* orthorhombic vanadium pentoxide [Pmmn, #59], Si(V) center: DFT-HSE06 transition level ε(2+/+) measured from the VBM 1.29 eV, transition level ε(2+/+) measured down from the CBM 1.97 eV, transition level ε(+/0) measured from the VBM 1.80 eV, transition level ε(+/0) measured down from the CBM 1.47 eV, transition level ε(0/−) measured from the VBM 2.10 eV, transition level ε(0/−) measured down from the CBM 1.16 eV
* Sr3AlAs3 [Cmce], C on As's site, site 8f at 0 0.21 0.4: DFT-HSE06 transition level ε(2+/+) measured from the VBM 0.08 eV, transition level ε(2+/+) measured down from the CBM 1.50 eV, transition level ε(+/0) measured from the VBM 0.17 eV, transition level ε(+/0) measured down from the CBM 1.42 eV, transition level ε(0/−) measured from the VBM 0.43 eV, transition level ε(0/−) measured down from the CBM 1.15 eV
* Be2Ge2As3P [C2, #5], Li(Be) center: DD-RSH-CAM transition level ε(0/−) measured from the VBM 0.04 eV, transition level ε(0/−) measured down from the CBM 1.30 eV
* HfO2 [Pca21], Si on Hf's site next to a vacancy of Hf: DFT-HSE06 (remark: the host may rearrange around Si_Hf–v_Hf(-2); Si_Hf–v_Hf(-4) may not be converged) transition level ε(2−/4−) measured from the VBM 1.90 eV, transition level ε(2−/4−) measured down from the CBM 4.19 eV
* KSi2P3 [C2/c], Si vacancy, site 4e at 0 0.06 0.25: r2SCAN with HSE06 band edges (remark: further charges may be stable) transition level ε(2+/0) measured from the VBM 0.34 eV, transition level ε(2+/0) measured down from the CBM 1.34 eV, transition level ε(0/2−) measured from the VBM 1.64 eV, transition level ε(0/2−) measured down from the CBM 0.04 eV
* hexagonal La2O3 [P-3m1], N on O's site: DFT-HSE06 (remark: the host may rearrange around N_O(+7); N_O(+7) may not be converged; the host may rearrange around N_O(+5); N_O(+5) may not be converged) transition level ε(7+/5+) measured from the VBM 0.60 eV, transition level ε(7+/5+) measured down from the CBM 4.71 eV
* ScSiSe3 [R-3, #148], I(Se) center: DFT-HSE06 transition level ε(+/0) measured from the VBM 1.92 eV, transition level ε(+/0) measured down from the CBM 0.11 eV
* beta-lithium phosphate, S(O) center, Wyck. 4b, frac. coords. 0.21 0.69 0.4: r2SCAN with HSE06 band edges transition level ε(2+/+) measured from the VBM 0.02 eV, transition level ε(2+/+) measured down from the CBM 7.99 eV, transition level ε(+/0) measured from the VBM 1.39 eV, transition level ε(+/0) measured down from the CBM 6.62 eV, transition level ε(0/2−) measured from the VBM 7.68 eV, transition level ε(0/2−) measured down from the CBM 0.33 eV